Computed values

Formula & Space group & Theory & Bulk modulus [GPa] \\
\hline
RhPS & P2$_1$3, No. 198 & r2SCAN & 173 \\
Y$_4$CI$_5$ & C2/m, No. 12 & r²SCAN+rVV10 & 32 \\
Ta11VN12 & R32 & LDA & 379 \\
Mo$_3$VSb$_4$O$_4$F$_{36}$ & P1, No. 1 & r²SCAN+rVV10 & 18 \\
CrCa$_{16}$Si$_7$O$_{32}$ & P1, No. 1 & r2SCAN & 108 \\
Cd$_2$BaCl$_6$ & P$\bar{3}$1m, No. 162 & r²SCAN+rVV10 & 32 \\
La15Cu16SnO48 & P1 & r²SCAN+U & 168 \\
AlY$_2$H$_2$ & I4/mmm, No. 139 & r2SCAN & 74 \\